2Si+1Ga-backed N dangling-bond trap near Si3N4 on polar-face Al0.25Ga0.75N, Al0.25Ga0.75N(0001) metal face/a-Si3N4 interface 1, 1.4 Å into the Si3N4 by r2SCAN (remark: one site in one model; the carrier is trapped on other atoms nearby; the same calculation in HSE06 missed its lab check) → trap energy E_T − E_V for the 0/-1 transition, with respect to the Al0.25Ga0.75N valence band 1.03 eV
substitutional Ga on the Si site near the interface of SiO2 on the polar faces of Al0.25Ga0.75N, interface 2, Al0.25Ga0.75N (000-1) (N face)/amorphous SiO2, d = 5.8 Å into the SiO2, site bonded to 4 O atoms by HISS (remark: one site in one model; a metastable level in HSE06; the same calculation in HSE06 missed its lab check) → trap energy E_T − E_V for the 0/-1 transition, with respect to the Al0.25Ga0.75N valence band 1.11 eV